Computed values

[r2SCAN] amorphous phase of In-Ga-Zn-O with 1:3:6 cation stoichiometry, O atom (neighbours Ga at 1.83 Å (which has 4 O), Zn at 1.96 Å (5 O), In at 2.07 Å (6 O); 2.33 Å from the defect) at an O vacancy (charge +1; the missing O was bonded to 2 Ga and 1 Zn; nearest metals Ga at 1.5 Å, Ga at 1.6 Å, Zn at 3.0 Å, Zn at 3.1 Å and Zn at 3.5 Å) (remark: a learned potential made the glass; this form is never the stable one in HSE06): integrated s spin density within the atom's PAW sphere = 0.006 electrons, p component of the local spin magnetization in the PAW sphere = 0.051 electrons
[rev-vdW-DF2] MoOBr3 adsorbed on Mo/Si-terminated tetragonal MoSi2(110) (remark: this method missed its lab check on binding energies): ΔG_ads (harmonic approximation, 200 °C, 10 Pa) = -3.41 eV, ΔG_ads (harmonic approximation, 300 °C, 10 Pa) = -3.10 eV, ΔG_ads (harmonic approximation, 400 °C, 10 Pa) = -2.79 eV